First-principles data

| Formula | Space group | Functional | Result |
|---|---|---|---|
| Ag3MgSr3 | C2/m | r2SCAN | average atomic basin volume of strontium from Bader analysis 23.8 Å3; average atomic basin volume of magnesium from Bader analysis 13.4 Å3; average atomic basin volume of silver from Bader analysis 42.7 Å3 |
| Al8Mn4Th | I4/mmm | r2SCAN | average atomic basin volume of thorium from Bader analysis 22.9 Å3; average atomic basin volume of manganese from Bader analysis 17.4 Å3; average atomic basin volume of aluminum from Bader analysis 14.4 Å3 |
| In3Sc4Zn | P4/mmm | r2SCAN | average atomic basin volume of scandium from Bader analysis 13.4 Å3; average atomic basin volume of zinc from Bader analysis 24.2 Å3; average atomic basin volume of indium from Bader analysis 31.0 Å3 |
| C3Cr4Zn3Zr2 | C2/c | r2SCAN | average atomic basin volume of zirconium from Bader analysis 13.6 Å3; average atomic basin volume of chromium from Bader analysis 10.3 Å3; average atomic basin volume of zinc from Bader analysis 16.9 Å3; average atomic basin volume of carbon from Bader analysis 10.8 Å3 |
| Ga2Mg3Pt3 | P63/mcm | r2SCAN | average atomic basin volume of magnesium from Bader analysis 6.5 Å3; average atomic basin volume of platinum from Bader analysis 29.5 Å3; average atomic basin volume of gallium from Bader analysis 12.4 Å3 |
| La2Bi2O7 | P21 | r2SCAN | average atomic basin volume of lanthanum from Bader analysis 18.8 Å3; average atomic basin volume of bismuth from Bader analysis 16.3 Å3; average atomic basin volume of oxygen from Bader analysis 14.6 Å3 |
| CuZn2Zr2 | C2/m | r2SCAN | average atomic basin volume of zirconium from Bader analysis 16.7 Å3; average atomic basin volume of copper from Bader analysis 16.8 Å3; average atomic basin volume of zinc from Bader analysis 18.3 Å3 |
| CoGa5Sc | P4/mmm | r2SCAN | average atomic basin volume of scandium from Bader analysis 11.0 Å3; average atomic basin volume of cobalt from Bader analysis 13.6 Å3; average atomic basin volume of gallium from Bader analysis 17.1 Å3 |
| beryllium monosulfide | R3m | r2SCAN | average atomic basin volume of beryllium from Bader analysis 2.0 Å3; average atomic basin volume of sulfur from Bader analysis 26.9 Å3 |
| Cu2Pd5Ti | Pbam | r2SCAN | average atomic basin volume of titanium from Bader analysis 9.2 Å3; average atomic basin volume of palladium from Bader analysis 16.1 Å3; average atomic basin volume of copper from Bader analysis 11.6 Å3 |
| AuZn2Zr2 | P4/mbm | r2SCAN | average atomic basin volume of zirconium from Bader analysis 15.6 Å3; average atomic basin volume of gold from Bader analysis 25.8 Å3; average atomic basin volume of zinc from Bader analysis 16.6 Å3 |
| AgF8KPd2 | P2/m | r2SCAN | average atomic basin volume of potassium from Bader analysis 18.1 Å3; average atomic basin volume of silver from Bader analysis 19.0 Å3; average atomic basin volume of palladium from Bader analysis 13.5 Å3; average atomic basin volume of fluorine from Bader analysis 15.2 Å3 |
| HfO6RhSr2 | Fm-3m | r2SCAN | average atomic basin volume of strontium from Bader analysis 16.4 Å3; average atomic basin volume of rhodium from Bader analysis 10.3 Å3; average atomic basin volume of hafnium from Bader analysis 9.4 Å3; average atomic basin volume of oxygen from Bader analysis 12.7 Å3 |
| Ru2Sn7Y3 | Cmmm | r2SCAN | average atomic basin volume of yttrium from Bader analysis 17.9 Å3; average atomic basin volume of ruthenium from Bader analysis 23.3 Å3; average atomic basin volume of tin from Bader analysis 27.3 Å3 |
| CaF2SbSr | I4mm | r2SCAN | average atomic basin volume of strontium from Bader analysis 17.9 Å3; average atomic basin volume of calcium from Bader analysis 13.2 Å3; average atomic basin volume of antimony from Bader analysis 47.5 Å3; average atomic basin volume of fluorine from Bader analysis 13.9 Å3 |
| PdSr3 | Cmcm | r²SCAN+rVV10 | average atomic basin volume of strontium from Bader analysis 34.3 Å3; average atomic basin volume of palladium from Bader analysis 52.0 Å3 |
| dicobalt trioxide | R-3 | r²SCAN+U | average atomic basin volume of cobalt from Bader analysis 7.3 Å3; average atomic basin volume of oxygen from Bader analysis 10.2 Å3 |
| AuGdPbTe3 | Cmcm | r²SCAN+rVV10 | average atomic basin volume of lead from Bader analysis 26.6 Å3; average atomic basin volume of gadolinium from Bader analysis 18.3 Å3; average atomic basin volume of gold from Bader analysis 25.1 Å3; average atomic basin volume of tellurium from Bader analysis 36.0 Å3 |
| Fe9HfV2 | R-3m | r2SCAN | average atomic basin volume of hafnium from Bader analysis 14.2 Å3; average atomic basin volume of vanadium from Bader analysis 12.1 Å3; average atomic basin volume of iron from Bader analysis 13.3 Å3 |
| CuRh2Zn | P4/mmm | r2SCAN | average atomic basin volume of rhodium from Bader analysis 15.7 Å3; average atomic basin volume of copper from Bader analysis 10.6 Å3; average atomic basin volume of zinc from Bader analysis 10.2 Å3 |
| CsNbO3 | P-1 | r2SCAN | average atomic basin volume of cesium from Bader analysis 36.3 Å3; average atomic basin volume of niobium from Bader analysis 9.6 Å3; average atomic basin volume of oxygen from Bader analysis 16.4 Å3 |
| B3F12Fe | P63/m | r²SCAN+U+rVV10 | average atomic basin volume of iron from Bader analysis 7.3 Å3; average atomic basin volume of boron from Bader analysis 1.0 Å3; average atomic basin volume of fluorine from Bader analysis 13.3 Å3 |
| CrSbTi | Pnma | r2SCAN | average atomic basin volume of titanium from Bader analysis 12.7 Å3; average atomic basin volume of chromium from Bader analysis 14.2 Å3; average atomic basin volume of antimony from Bader analysis 28.0 Å3 |
| Pb2MnI6 | P-31m | r²SCAN+U+rVV10 | average atomic basin volume of lead from Bader analysis 26.6 Å3; average atomic basin volume of manganese from Bader analysis 14.1 Å3; average atomic basin volume of iodine from Bader analysis 48.3 Å3 |